DFT results

[HSE06] cubic AsB [F-43m, cubic], N_i center, in the lowest form on its migration path (remark: a rival form or path lies close; not checked against measurements): lowest principal value of the defect elastic dipole, q = -1, Fermi energy at the valence-band maximum (expansion positive) = 0.5 eV, P2 (principal elastic dipole components ordered P1 ≤ P2 ≤ P3, positive = expansive), q = -1, EF = E_VBM = 2.9 eV, P_max(q = -1, EF = E_VBM), largest eigenvalue of the elastic dipole tensor (positive = expansion) = 28.2 eV
[rev-vdW-DF2//r²SCAN+rVV10] fluorinated wz-ZnO(10-10), 11.9 F nm⁻², ligand transfer F* + Hhfac → hfac* + HF, which hands hfac to a top Zn atom (originally bonded to 4 F and 1 O), 1.34 nm² cell (remark: not checked against measurements; the surface is metastable, as it has a lower form): energy of adsorption before the reaction step (negative if bound) = -0.58 eV, reaction energy ΔE = E(separated products) − E(separated reactants) = -0.09 eV, reaction energy with products still adsorbed, relative to the separated reactants = -0.38 eV, energy change on desorption of the gaseous product = 0.29 eV
[PBEsol on rescaled r²SCAN geometries] tetragonal PTa [I4_1md, tetragonal], isolated 2.28 nm thick (001) slab, 16 atomic layers, unlike faces with the top one Ta-terminated (remark: functionals differ widely on its moments): N(EF) = 0.339 states/(eV atom)
[r²SCAN ΔSCF] InGaZnO4 in the amorphous phase, Zn atom (neighbours O at 1.88, 1.92, 2.06 and 2.08 Å; nearest metal Zn at 3.03 Å; 2.51 Å from the defect) at interstitial H (charge +1; as a hydroxyl; nearest metals Zn at 2.5 Å, Ga at 2.5 Å, In at 2.6 Å, In at 3.4 Å and In at 3.4 Å) (remark: not checked against measurements; a learned potential made the glass; without the cell's charged background, about 0.2 eV higher per unit of positive charge): Zn 2p binding energy relative to the average for zinc in the defect-free film = 0.02 eV
[r²SCAN+rVV10] Cu_n (n = 5) on an α-cristobalite SiO2(101) slab carrying 4.9 surface NH2 groups/nm², lowest flat-lying form (remark: may include a change of the surface itself; the surface is metastable, as it has a lower form; the flat form isn't level): shortest Cu-Cu distance in the cluster = 2.29 Å, nearest-neighbor distance to a surface N atom = 2.01 Å, sum of the Bader charges of the cluster atoms = -0.09 e, Σm_Hirshfeld over the cluster atoms (spin only) = 0.9 Bohr magnetons, binding energy of the cluster to the surface, relative to the free cluster in the same frozen geometry (positive if bound) = 2.24 eV
[RPBE] Si dangling bond back-bonded to three O atoms near the Si(001)/SiO2 interface, model 3, 3.6 Å into the amorphous SiO2 from interface 2, total charge 0, reaction: Si• + HF → Si-F + H (remark: one path at one site in one model; the released atom ends up bonded, not free; not checked against measurements): EIS relative to neutral DB + HF(g) = -0.06 eV, energy at the top of the minimum-energy path relative to the unreacted neutral dangling bond and isolated HF = 0.86 eV, ΔE of reaction, isolated reactants to isolated products = -0.68 eV
[r²SCAN with HSE06 band edges + a polaron self-interaction correction] tetragonal O4SiZr [I4_1/amd, tetragonal], Ga_Zr center (remark: a charge may not be stable; the host's gap may be too narrow; the carriers probably lie mostly on the host's atoms; this method missed its lab check): charge-state transition level (0/-1) referenced to the VBM = 1.16 eV, charge-state transition level (0/-1) under the CBM = 5.29 eV
[HSE06] O vacancy in the near-interface region of crystalline monoclinic HfO2(001) on amorphous SiO2, 5.9 Å into the monoclinic HfO2 from interface 1, at a site bonded to 3 Hf (remark: one site in one model; this method missed its lab check): Fermi contact coupling of 177Hf at the atom carrying the most spin, charge state -1 = 17.8 MHz
[RPBE ΔSCF on r²SCAN+rVV10 geometries] pristine (001) facet of C54-type TiSi2, N atom (in C2H6NSn; bonded to 2 C and Sn) of reacted Sn(NMe2)4 (split into C2H6NSn (on Si and Ti), 2 × C2H6N (on Ti) and C2H6N (on Si)), coverage 0.64 per nm² (remark: not checked against measurements; the thin slab distorts; the surface is metastable, as it has a lower form; other products may be lower): N 1s binding energy shift with respect to N bound to 2 C and one Sn in gas-phase TDMASn after adding the work function of the adsorbate-free surface = -1.89 eV
[HSE06] orthorhombic N5Ta3, Cu_Ta center, on the 8f site with 6 N neighbours at a mean 2.09 Å: nearest-neighbour Cu–N distance, charge state +2 = 1.81 Å, Cu displacement from the ideal lattice site, charge state +2 = 0.54 Å, nearest-neighbour Cu–N distance, charge state +1 = 1.85 Å, Cu displacement from the ideal lattice site, charge state +1 = 0.54 Å, nearest-neighbour Cu–N distance, charge state -3 = 1.96 Å, Cu displacement from the ideal lattice site, charge state -3 = 0.21 Å
[rev-vdW-DF2//r²SCAN+rVV10] clean Ru(0001), reaction [C4H8O3P]H* + RuO4 → [C4H8O3P]ORuO2(OH)* at a full inhibitor layer of butylphosphonic acid (bound by BuPO3H2 → PC4H10O3* + ½ H2; 5.7 per nm²), 1.57 nm² cell (remark: not checked against measurements; the adsorbed precursor is ionized, so this holds only at about one per cell; the reference layer relaxed to a lower form): Ea from the adsorbed state = 1.41 eV
[RPBE] clean ZrN(100) surface with an adsorbed Au_4 cluster, unreacted with the surface (remark: the same calculation in r2SCAN+rVV10 missed its lab check; the program warned about an electronic state): energy of the heaped or upright form less the flat-lying form = 0.79 eV
[r²SCAN+rVV10] anatase-type TiO2 containing 1 oxygen vacancy and 2 Ti-site Dy for every 8 formula units, lowest arrangement found, stress-free, space group P1 (remark: not checked against measurements; the anatase cell is probably only metastable; the anatase cell is partly reconstructed): Dy-site ECoN = 6.4, maximum displacement of dysprosium atoms from their ideal sites = 1.03 Å, maximum displacement of oxygen atoms from their ideal sites = 1.55 Å
[HSE06] diamond cubic Si [Fd-3m, cubic], N_Si–Al_Si center, charge -1, spin 1/2, about Cs symmetry, nucleus: Si with 4 Si at 2.35 to 2.36 Å, 3.75 Å from the atom with the most spin, mean of 2 alike: net spin within the atom's Voronoi cell = 0.036 electrons, s-projected spin magnetization within the atom's PAW sphere = 0.004 electrons, l = 1 component of the spin population in the atom's PAW sphere = 0.010 electrons, d-orbital spin population in the atom's PAW sphere = 0.002 electrons
[r²SCAN + T-matrix and Boltzmann transport] 4H-CSi, Al_C center, 4H polytype, hexagonal (h) C site, charge +1, 2 unpaired electrons, no free-carrier scattering, 1e20 defects/cm³, averaged over directions (remark: this method missed its lab check on dopants that give free carriers; leaves out scattering by the defect's spin or reorientation): κL (300 K, defect mass perturbation only) = 373 W m-1 K-1
[r²SCAN on HSE06 geometries] baddeleyite-type HfO2, Ni_Hf center, charge 0, spin 1, about C1 symmetry, nucleus: Hf with 7 O at 2.03 to 2.21 Å, 4.11 Å from the atom with the most spin (remark: hardly checked against measurements for such a metal; the ground state is unsure; the isotropic part lacks core polarization): A_iso(¹⁷⁷Hf) = -8.00 MHz, ¹⁷⁷Hf dipolar HFC A_dip (A∥ = A_iso + 2A_dip) = -0.21 MHz
[r²SCAN+rVV10] w-AlN with a 180° domain wall on (10-10), the zigzag inversion boundary IDB*, at +5% biaxial strain across the polar axis: mean Al bond length in the bulk-like region of a domain = 1.936 Å, average bond length of Al at the domain wall = 1.935 Å, mean bond length about Al atoms at the energy maximum along the wall-migration path = 1.948 Å
[HSE06 on r²SCAN geometries] tellurium-doped InAs (F-43m) with a dopant concentration of 5.6×10²⁰ atoms/cm³ (3.12% of the arsenic replaced), periodic array of neutral dopants, at the undoped r2SCAN+rVV10 lattice, no spin-orbit coupling (remark: not checked against measurements): folding-corrected band slope dE/dk at the Fermi surface relative to the undoped band's = 1, spectral weight of the unfolded band at the Fermi surface = 99 %, Te character of the band at the Fermi surface = 1.7 %, contribution of the replaced host atom to the band at the Fermi surface before doping = 1.2 %
[PBEsol] cubic Cr3Si [Pm-3n, cubic], silicon atoms randomly occupying chromium lattice sites, 6.2 per 100 lattice sites, or 8% of the Cr sites: typical Si–Si nearest-neighbor distance = 2.52 Å, typical interatomic distance from silicon to the closest chromium atom = 2.47 Å, typical Cr–Cr nearest-neighbor distance = 2.22 Å
[HSE06] half-Heusler CuMgSn (remark: not checked against measurements): Sharvin conductance per unit area through the (001) plane = 0.703 ×10¹⁵ S/m², Sharvin conductance per unit area through the (110) plane = 0.686 ×10¹⁵ S/m², Sharvin conductance per unit area through the (111) plane = 0.712 ×10¹⁵ S/m², direction-averaged specific Sharvin conductance = 0.700 ×10¹⁵ S/m²
[ωB97X-D3(BJ)] the gas-phase oxidative addition TaHCp2 + H2 → TaH3Cp2: H···H separation in the product (cleaved bond) = 3.11 Å, Mayer bond index of the former H–H bond in the product = 0.00, Ta–H internuclear separation for the product's new bond = 1.75 Å, MBO of the newly formed Ta–H bond in the product = 0.89, Ta Hirshfeld charge (product) = 0.25 e
[PBEsol] monoclinic P21/c Hf0.5Zr0.5O2 doped with 9.38% Ge on the cation sites, stress-free, one quasi-random Zr15Hf14Ge3O64 cell (remark: not checked against measurements): calculated bandgap (counting any defect levels) = 3.58 eV
[RPBE//rev-vdW-DF2] reaction MoF5(g) + 13/4 SiH4(g) → MoSi2(s) + 5/4 SiF4(g) + 13/2 H2(g) (remark: this method missed its lab check, putting depositions too far uphill): ΔEel for the reaction = -6.52 eV, Gibbs reaction energy at 200 °C, all gases at 1 bar each = -8.03 eV, Gibbs reaction energy at 300 °C, all gases at 1 bar each = -8.31 eV, Gibbs reaction energy at 400 °C, all gases at 1 bar each = -8.60 eV
[RPBE + Boltzmann transport] CuS2 [Pnnm] (remark: the same calculation in r2SCAN missed its lab check): phonon-limited electrical resistivity along a at 373 K = 29.5 μΩ cm, phonon-limited electrical resistivity along b at 373 K = 45.2 μΩ cm, c-axis phonon-limited resistivity at 373 K = 41.1 μΩ cm, ρph,avg at 373 K (average over directions) = 37.3 μΩ cm
[HSE06 on r²SCAN geometries] amorphous mixed oxide of indium, gallium and zinc in the atomic proportions 1:3:2, O atom (neighbours Ga at 1.87 Å (which has 3 O), Ga at 1.88 Å (4 O), In at 2.16 Å (5 O); 2.95 Å from the defect) at an O vacancy holding one H (charge 0; as H on metal; the missing O was bonded to 3 Ga; nearest metals Ga at 1.9 Å, Ga at 1.9 Å, Ga at 2.5 Å, Ga at 3.3 Å and Ga at 3.3 Å) (remark: not checked against measurements; a learned potential made the glass; this form is never the stable one in HSE06): Fermi contact coupling A_iso of ¹⁷O = -83.0 MHz, oxygen-17 principal hyperfine parameter A of smallest magnitude = -66.0 MHz, oxygen-17 principal hyperfine parameter A of intermediate magnitude = -67.0 MHz, ¹⁷O hyperfine tensor eigenvalue of greatest magnitude = -116 MHz
[RPBE//r²SCAN+rVV10] Si0.5Ge0.5(100)-(2×1) with one H per dimer atom, at an adsorbed HF amount of 3.3 nm⁻², removal of one surface atom as SiF4(g), 1.23 nm² cell (remark: not checked against measurements; a rebuilt layer, which a real surface needn't reach; an upper bound; one random arrangement of the alloy): energy cost of removal at the easiest site found, with any ligands abstracted from the surface = 0.82 eV
[PBEsol ΔSCF on r²SCAN+rVV10 geometries] (0001) face of beta-Si3N4 bearing 6.0 NH2 and 6.0 NH species per square nanometre, F atom (in F5W; bonded to W; F-W 1.92 Å) of the adsorbed product of the step N-H* + WF6 → N-WF5* + HF, coverage 0.67 per nm² (remark: its lab check passed, but had no case like this; the product may have lower forms; less sure, as electrons probably drifted into a level that the hole pulls down): F 1s BE (vs. E_vac of the adsorbate-free surface, one-point calibration to experiment) = 687.30 eV
[r2SCAN] cubic GaP [F-43m, cubic], in tension along [100], other stresses relaxed: small-strain Young's modulus = 105 GPa
[r²SCAN on r²SCAN+rVV10 geometries] Si2N2O glass, one Kr atom (remark: not checked against measurements; a learned potential made the glass; in some cells counted from a lower form of the glass): diffusion energy barrier ΔE_diff (top of the easiest pathway through the glass, with the lowest-energy site as zero), median value for 5 cells = 5.61 eV
[r2SCAN] cubic AlRu [Pm-3m, cubic], under a constant hydrostatic pressure of 8 GPa, in tension along [100], other stresses relaxed, stress and strain counted from the hydrostatic state (remark: not checked against measurements): ideal tensile strength σ_ideal at the first Cauchy stress maximum = 29.4 GPa, nominal tensile strain at the stress maximum = 16.3 %
[r²SCAN+rVV10] wurtzite Al0.75Sc0.25N with Y on 4.17% of the cation sites, stress-free, one quasi-random Al34Sc12Y2N48 cell (remark: this method missed its lab check): optical dielectric constant normal to the c-axis = 4.92, ε∞,∥ = 5.10
[scalar-relativistic r²SCAN] isolated neutral In–Cs diatomic system, lowest electronic state found, spin-unrestricted (remark: spin-contaminated, so the true ground state's may differ): net number of unpaired spins at a separation of 0.6 Å = 0.00, net number of unpaired spins at a separation of 0.8 Å = 2